Calculated properties

[GGA-PBEsol] cubic Sc₃As₄ (space group I4̄3d), fixed U₃As₄ cell: mean distance to the nearest neighbour = 2.858 Å, mean distance from the Sc site to its 8 nearest neighbours = 2.896 Å
[rev-vdW-DF2] CdI2-type vanadium(IV) telluride, +1% axial strain along [0001] at fixed cross-section: mean distance to the nearest neighbour = 2.697 Å, shortest distance from Te to its first shell of neighbours = 2.697 Å, longest distance from Te to its first shell of neighbours = 2.697 Å